{"formula": "wurtzite GaN with Sr on 4.17% of the cation sites and Hf on 4.17% of the cation sites", "case": "stress-free, one quasi-random Ga44Sr2Hf2N48 cell", "xc": "r2SCAN+rVV10", "density (ρ) [g/cc]": 6.284, "effective frequency of polar phonons polarised perpendicular to c [1/cm]": 535, "effective polar phonon frequency for E ∥ c [1/cm]": 499}
{"formula": "LaNiSi", "sg": "I4₁md, no. 109", "case": "structure optimized with r2SCAN", "xc": "PBEsol + Boltzmann transport with a constant relaxation time", "remark": "the same calculation in r2SCAN missed its lab check on Hall coefficients for a constant mean free path; a component's sign depends on the scattering that is assumed", "low-field Hall coefficient R0 for H ∥ a at T = 295 K [×10⁻¹⁰ m³/C]": 4.72, "ordinary part of the weak-field Hall coefficient at 295 K for H//c (RH < 0 if electron-like) [×10⁻¹⁰ m³/C]": -0.058, "directional mean of the ordinary Hall coefficient for ωcτ ≪ 1 at 295 K (RH < 0 for electrons) [×10⁻¹⁰ m³/C]": 3.13}
{"formula": "amorphous SiO₂ with 4.1 OH per 100 Å² of surface", "case": "reaction [C4H7O2]* + Mo(CO)6 → [C4H7O2]Mo(CO)5* + CO at a full inhibitor layer of butanoic acid (bound by nPrCOOH + OH* → C4H7O2* + H2O; 3.4 per nm²), less one molecule per cell,, 1.45 nm² supercell", "xc": "r2SCAN+rVV10", "remark": "an unconfirmed saddle; one patch of a glass that a learned potential made; the slab has a lower form", "reacting Mo-O distance at the transition state [angstrom]": 2.69, "reacting Mo-C distance at the transition state [angstrom]": 2.85}
{"formula": "a-InZnO (In:Zn = 1:1)", "case": "O atom (bonded to 1 In and 3 Zn at 1.87 to 2.27 Å), non-defective cell, melt-quench realization 3", "xc": "LAK on r2SCAN geometries", "remark": "such values missed their lab check; a learned potential made the glass", "¹⁷O QCC (C_Q) [MHz]": 2.84}
{"formula": "gaseous Te(iPr)Cl⁺", "case": "doublet, cation of: chloro(isopropyl)tellurium", "xc": "ωB97X-D3(BJ)", "q_Hirshfeld(Te) [e]": 0.72, "Hirshfeld charge of the iPr ligand [e]": 0.22, "q_Hirshfeld(Cl) [e]": 0.07, "net Hirshfeld spin population at the Te site": 0.81, "Hirshfeld spin population on the isopropyl ligand": 0.06, "net Hirshfeld spin population at the Cl site": 0.13}
{"formula": "HCl-induced Ge–O bond rupture in the germanium model cluster GeH(GeH₃)₂–OH in aqueous media", "case": "reactants plus 3 explicit H2O, preformed etchant complex conc. 1 M, associative mechanism", "xc": "r2SCAN-D4/SMD//B3LYP-D4", "remark": "this method missed its lab check; no saddle was found, so a constrained structure stands in for it", "ΔG(isolated reactants → transition state 2) for cleavage of the Ge–O bond at 25 °C [kJ/mol]": 3.5}
{"formula": "amorphous Al2O3 with 7.2 OH per nm²", "case": "reaction MoCl5 → MoCl4* + Cl* at a full inhibitor layer of aniline (bound by aniline + OH* → C6H6N* + H2O; 4.5 per nm²), 1.11 nm² cell, gas at 10 Pa", "xc": "transition-state theory on optB88-vdW//r2SCAN+rVV10", "remark": "not checked against measurements; a structure isn't fully relaxed; from a constrained structure, not a true saddle; one patch of a glass that a learned potential made; the slab has a lower form; with estimated vibrations", "log10 of the first-order rate constant for reaction of the adsorbed species, in s⁻¹, at 400 °C": -19.3}
{"formula": "m-hafnium(IV) oxide", "case": "tungsten replacing hafnium (W_Hf), charge +1, spin 1/2, about C1 symmetry, nucleus: W with 7 O at 1.91 to 2.21 Å, part of the defect and with the most spin", "xc": "PBEsol on HSE06 geometries", "remark": "transition-metal guests' couplings missed their lab check; much of the isotropic part may be the PAW potential's error; the PAW potential made test molecules' isotropic parts too large; the orbital term is left out, and may be large; the isotropic part lacks core polarization", "isotropic hyperfine parameter a for ¹⁸³W [MHz]": -109}
{"formula": "the reaction Nb(CH3)Cl* → Nb(CH3)* + Cl* on Si-terminated NbSi2(10-12)", "xc": "RPBE//rev-vdW-DF2", "remark": "this method puts whole depositions too far uphill", "energy of reaction with all species adsorbed separately [eV]": 0.23}
{"formula": "reaction Mo(PhEt)2(g) + 1/4 (CH3)3CNH2(g) → Mo(s) + 11/2 CH3CCH(g) + 1/4 CH3CN(g)", "case": "PhEt: ethylbenzene", "xc": "CCSD(T) with measured sublimation enthalpies", "ΔH_rxn(298 K) [eV]": 9.05}
{"formula": "amorphous InGaZnO4 of low density (4.75 g/cm³)", "case": "24 Zn atoms, defect-free, quenched sample 3", "xc": "r2SCAN with semicore states", "remark": "such values missed their lab check; a learned potential made the glass", "⁶⁷Zn C_Q magnitude averaged over all sites [MHz]": 26.2, "average absolute nuclear quadrupole coupling constant (C_Q) of ⁶⁷Zn for the 22 sites with 4-fold oxygen coordination [MHz]": 25.8}
{"formula": "CH₂C(C)OH* → CHC(C)OH* + H* on Ir(211)", "xc": "r2SCAN+rVV10//rev-vdW-DF2", "remark": "the same calculation in rev-vdW-DF2 missed its lab check", "activation energy from the adsorbed reactant [eV]": 0.04}